{"formula": "Sr6SeTe5", "sg": "C2/m", "xc": "DFT (r2SCAN)", "hole mass (harmonic mean over directions) [m_e]": 0.401}
{"formula": "Ba4Zr3O10", "sg": "I4/mmm", "xc": "HISS", "bulk modulus [GPa]": 147}
{"formula": "CdBe3Te4", "sg": "Pmm2", "xc": "DFT (r2SCAN)", "lowest optical phonon at the zone centre (negative if imaginary) [cm⁻¹]": 48.99}
{"formula": "Ti2PdNi3Al2", "sg": "P-4m2", "xc": "PET-OMat-S (machine-learned potential)", "energy of formation [eV per atom]": -0.64}
{"formula": "Cu3As2O8", "sg": "P-1", "xc": "DFT (PBEsol)", "remark": "not the ground state; without LO-TO splitting", "top optical phonon [cm⁻¹]": 821}
{"formula": "RhPt2Zn3", "sg": "P4/mmm", "xc": "DFT (PBEsol)", "volume [Å³ per atom]": 13.6}
{"formula": "Pd3In", "sg": "Pm-3m", "xc": "sX-LDA", "volume [Å³ per atom]": 15.4}
{"formula": "Hf2RhAl3", "sg": "R-3m", "xc": "DFT (PBEsol)", "energy of formation [eV per atom]": -0.67}
{"formula": "CdY2SiO6", "sg": "R-3", "xc": "DFT (PBEsol)", "lowest optical phonon at the zone centre (negative if imaginary) [cm⁻¹]": 123.8, "mean electronic relative permittivity": 4.461, "long-wavelength refractive index (mean over directions)": 2.112, "birefringence (extraordinary less ordinary index)": -0.112}
{"formula": "IrGa2", "sg": "Fm-3m", "xc": "DFT (r2SCAN)", "remark": "doubtful: two programs disagree under PBEsol", "density [g/cm³]": 10.85}
{"formula": "ordered Zr0.5Ti0.5Se2", "sg": "P2/m", "case": "[010] axis strained uniaxially by -1%", "xc": "HSE06+D3(BJ)", "remark": "without LO-TO splitting", "top optical phonon [cm⁻¹]": 313}
{"formula": "Ge2Sn4SiC", "sg": "Amm2", "xc": "hybrid DFT (HSE06)", "density of states within about 0.4 eV of the Fermi level [states/eV per atom]": 0.130, "shear modulus (Hill average) [GPa]": 37.70, "Young's modulus (Hill average) [GPa]": 94.50, "highest zone-centre vibration of the computed cell [cm⁻¹]": 515.3, "Poisson's ratio (Hill average)": 0.253, "longitudinal speed of sound in a polycrystal [km/s]": 4.556}
{"formula": "ScFe2In", "sg": "Fm-3m", "xc": "DFT (LDA)", "remark": "doubtful", "bulk modulus [GPa]": 157}
{"formula": "La2GaTe", "sg": "P4/mmm", "xc": "hybrid DFT (HSE06)", "lowest optical phonon at the zone centre (negative if imaginary) [cm⁻¹]": 61.77}
{"formula": "wurtzite aluminum monophosphide", "xc": "AM05", "volume [Å³ per atom]": 20.5}
{"formula": "delafossite CuAlO2", "sg": "R-3m", "case": "+2% uniaxial strain along [0001]", "xc": "DFT (PBEsol)", "lowest optical phonon at the zone centre (negative if imaginary) [cm⁻¹]": 153.5, "mean lattice thermal conductivity at 300 K [W/(m K)]": 58.25, "lattice thermal conductivity across the c axis at 300 K [W/(m K)]": 53.85, "lattice thermal conductivity along the c axis at 300 K [W/(m K)]": 67.06, "mean lattice thermal conductivity at 300 K with a single isotope of each element [W/(m K)]": 58.99, "expt.": "unstrained CuAlO2 (delafossite, R-3m): thermal conductivity = 3.5 W/(m K) (298 K)"}